{"compound": "α-potassium octahydridotriborate", "system": "substitutional zinc on the boron site (4-fold site), 16.7% Zn-doped", "method": "PBEsol+D3(BJ)", "net spin magnetic moment per cell [Bohr magnetons]": 1, "largest local spin magnetic moment μ_spin [Bohr magnetons]": 0.129}
{"compound": "Mg2 Se1 Te1", "space_group": "R-3m, #166", "system": "neutral interstitial magnesium, supercell size: 52 atoms", "method": "AM05", "remark": "doubtful", "net spin magnetic moment per cell [Bohr magnetons]": 0.000}
{"compound": "La1 P1 S1", "space_group": "Pnma, #62", "system": "substitutional silicon on the phosphorus site, 12.5% Si-doped", "method": "r²SCAN", "remark": "doubtful: the moment doesn't fit the electron count, so bands are partly filled on this k-mesh", "net spin magnetic moment per cell [Bohr magnetons]": 0.875, "largest local spin magnetic moment μ_spin [Bohr magnetons]": 0.150}
{"compound": "tavorite-type HFeSO5", "system": "neutral vacant sulfur site, supercell size: 32 atoms", "method": "rMS-RPBEl", "remark": "not the ground state", "net spin magnetic moment per cell [Bohr magnetons]": 18, "largest local spin magnetic moment μ_spin [Bohr magnetons]": 4.061}